Simulation summary

Task: estimate the HISS result for a slab cut parallel to the (11-20) plane of GdCuO₂ (film thickness ~7 Å, plane indexed on the ordered lattice, Ga replacing the outermost Gd atoms).
Answer: calculated band gap 3.73 eV

Q: What does MS-PBEl give for the (111) surface plane of UAl₃ (uranium trialuminide) (#221) (slab thickness = 4.9 Å) (remark: not the ground state)?
A: The mean density of states in a window of roughly ±0.2 eV centred on EF is 1.654 states/eV per atom, the DOS spin polarization near EF is 50.21 % and the largest on-site spin moment is 2.229 μ_B.

Task: estimate the DFT-HSE06 result for the (311) surface plane of L12 VRh₃ (slab thickness = 4.5 Å).
Answer: mean density of states in a window of roughly ±0.2 eV centred on EF 0.451 states/eV per atom

Task: estimate the DFT-PBEsol result for TiNbGaC (#186).
Answer: c33 285.3 GPa, c44 130.6 GPa and polycrystalline Poisson's ratio ν (Hill average) 0.231

Q: What does DFT-r2SCAN give for In on the Sn site (In(Sn)) in ZnSnAsSb (#24) (site fraction 1/8)?
A: The calculated E_LUMO − E_HOMO is 0.000 eV.

Task: estimate the PBEsol+D3 result for the (11-20) surface plane of Cd₅SSe₃Te (#160) (slab thickness = 4.3 Å) (remark: doubtful: it includes the strain energy of another functional's geometry).
Answer: surface energy per unit area 0.45 J m⁻²

Q: What does DFT-PBEsol give for Y₂Rh₅P₂ (#123)?
A: The mean density of states in a window of roughly ±0.4 eV centred on EF is 0.480 states/eV per atom.

Task: estimate the optB86b-vdW result for an ultrathin sheet of Y₂CI₂ (#164) (3-layer-thick film).
Answer: electron affinity 4.76 eV

Q: What does DFT-HSE06 give for InAl2NP2 (Imm2) (remark: doubtful)?
A: The hole effective mass (harmonic mean over directions) is 0.533 m_0.

Q: What does DFT-PBEsol give for Co₂As (dicobalt arsenide) (#189)?
A: The mean density of states in a window of roughly ±0.4 eV centred on EF is 1.079 states/eV per atom, the DOS spin polarization near EF is -56.46 % and the largest on-site spin moment is 0.843 μ_B.

Q: What does r2SCAN+D3(BJ)-ATM give for Na₂LaSbTe₃S (#6) (remark: doubtful: the cell and its end members may not have kept one structure)?
A: The mixing energy relative to Na₂LaSbTe₄ and Na₂LaSbS₄ in the P2/m structure is -3.324 meV atom⁻¹.

Task: estimate the DFT-PBEsol result for Pt₁₂Co₂Ni (#87).
Answer: calculated band gap 0.00 eV

Task: estimate the DFT-HSE06 result for the (11-20) surface of Y2ScAlO6 (R-3) (10.9 Å film).
Answer: calculated band gap 5.17 eV

Q: What does DFT-PBEsol give for Zn₃CdHgSeTe₄ (#6)?
A: The formation energy per atom is -0.36 eV atom⁻¹.

Task: estimate the PET-OMAD-S (machine-learned potential) result for V₃N₂ (#167).
Answer: formation energy per atom -1.23 eV atom⁻¹

Q: What does vdW-DF-C09 give for a neutral C interstitial in BaAu3Si (I4mm) (25-atom cell, from the pure elements) (remark: doubtful: it includes the strain energy of another functional's geometry)?
A: The formation energy is 4.11 eV.